DFT results

According to ωB97M-V/SMD//B3LYP-D4, acid hydrolysis of the Si–N bond of Si(NH₂)₂-NH in the Si(NH₂)₂NH(SiH₂NH) ring (silicon nitride cluster model) with H₃O⁺ in aqueous solution (explicit solvation by 3 further H2O, 1 mol dm⁻³ etchant, by an associative mechanism) (remark: this method missed its lab check) has a Gibbs energy of the fourth intermediate relative to the separated reactants (adduct, 25 °C) of -98.3 kJ/mol, a Gibbs energy of the fifth transition state relative to the separated reactants (Si-N breaks, 25 °C) of -94.1 kJ/mol and a Gibbs energy of the product complex relative to the separated reactants (25 °C) of -167.7 kJ/mol.

According to RPBE//rev-vdW-DF2, breakdown of SiHN(CH₃)₂ already adsorbed on tungsten (110) into N(CH₃)₂* and SiH* (remark: not checked against measurements) has a reaction energy (each species adsorbed separately) of -0.44 eV.